DFT results

| Formula | Space group | Case | Functional | Remark | Result |
|---|---|---|---|---|---|
| cubic Si | No. 227 | Cu_i at the 30° Shockley partial, Burgers vector 1/6⟨112⟩, line along ⟨110⟩, glide plane (111), core structure: glide set, with its core atoms paired along the line, one defect per 15.4 Å of line | DFT-r2SCAN | - | distance from Cu to its nearest atom (in the bulk, charge +1) 2.42 Å; Löwdin charge of Cu (in the bulk, charge +1) 0.88 e |
| Cu_i in a-Si:H ([H] = 10 at.%) | - | charge 0, mean over cells' lowest sites | DFT-r2SCAN | this method missed its lab check; a learned potential made the glass; charge or spin leaves the guest in some cells | distance from Cu to its nearest atom 2.31 Å |
| Ge | Fd-3m | interstitial Cu at the perfect screw dislocation, Burgers vector 1/2⟨110⟩, line along ⟨110⟩, core structure: glide set, reconstructed with a double period, one defect per 16.1 Å of line | DFT-r2SCAN | - | distance from Cu to its nearest atom (in the bulk, charge +1) 2.45 Å; Löwdin charge of Cu (in the bulk, charge +1) 0.83 e |
| an extra Cu atom in amorphous Y2O3 | - | charge +1, mean over cells' lowest sites | DFT-r2SCAN | this method missed its lab check; a learned potential made the glass | distance from Cu to its nearest atom 1.81 Å |
| an extra Cu atom in amorphous GeSe | - | charge +1, mean over cells' lowest sites | DFT-r2SCAN | this method missed its lab check; a learned potential made the glass | distance from Cu to its nearest atom 2.34 Å |